We ran EAM (force field) on intermetallic Co2Ag3Cu2 [C2/m] and found that its shear modulus (Hill average) is 31.71 GPa, its Young's modulus (Hill average) is 87.80 GPa, its Poisson's ratio (Hill average) is 0.384, its longitudinal speed of sound in a polycrystal is 4.218 km/s, its transverse speed of sound in a polycrystal is 1.828 km/s and its elastic Debye temperature is 253.8 K.

We ran DFT-r2SCAN on BaMgAg2Ta2O8 [P-3] and found that its shear modulus (Hill average) is 33.13 GPa, its Young's modulus (Hill average) is 88.54 GPa, its elastic constant C11 is 148.0 GPa, its elastic constant C12 is 88.53 GPa and its elastic constant C13 is 52.53 GPa.

We ran MACE-MPA-0 (machine-learned potential) on the scandium cobalt nickel oxide Sc2CoNiO6 [P2_1/c] and found that its shear modulus (Hill average) is 65.41 GPa, its Young's modulus (Hill average) is 173.2 GPa, its Poisson's ratio (Hill average) is 0.324, its longitudinal speed of sound in a polycrystal is 7.064 km/s, its transverse speed of sound in a polycrystal is 3.603 km/s and its elastic Debye temperature is 557.8 K.

When ordered Si0.5Sn0.5 [P6_3mc] is calculated with PET-OMat-S (machine-learned potential), the shear modulus (Hill average) is 34.93 GPa, the Young's modulus (Hill average) is 85.58 GPa, the elastic constant C11 is 101.5 GPa, the elastic constant C12 is 31.98 GPa, the elastic constant C13 is 21.40 GPa and the elastic constant C33 is 114.2 GPa.